Simulation summary

Q: What does r2SCAN+rVV10 give for a surface Sn atom (bonded to 5 O, and to O of the adsorbate; 1.9 Å below the adsorbate-free surface's top heavy atom) beside reacted MoO2Cl2 (turned into Cl2FMoO2 (with F from the slab, on F and Sn)) on fluorinated rutile SnO$_2$(110) with terminal and bridging F coverages of 4.7 and 4.7 nm⁻² (adsorption density 0.78 nm⁻²) (remark: other products may be lower)?
A: The shortest Sn–O bond length is 2.09 angstrom, the longest Sn–O bond is 2.10 angstrom and the Sn–O bond length to the adsorbate is 1.95 angstrom.